DFT results

intermetallic FePt2Au in R-3m / GGA-PBEsol / longitudinal speed of sound in a polycrystal: 4.149 km/s / transverse speed of sound in a polycrystal: 1.904 km/s / elastic Debye temperature: 260.1 K
Ba2Ca2MnCoN4 in Cm / PET-OMat-S (machine-learned potential) / shear modulus (Hill average): 25.19 GPa / Young's modulus (Hill average): 65.28 GPa / highest zone-centre vibration of the computed cell: 677.5 cm⁻¹ / Poisson's ratio (Hill average): 0.295 / longitudinal speed of sound in a polycrystal: 4.447 km/s / transverse speed of sound in a polycrystal: 2.396 km/s
GdAgSi (gadolinium silver silicide) in P-62m, (10-10) surface plane, 18.1 Å film / HSEsol / net moment: 2.35 μB/atom
BaCuBiSe3 in P21/m / GGA-PBEsol / volume: 27.2 Å³/atom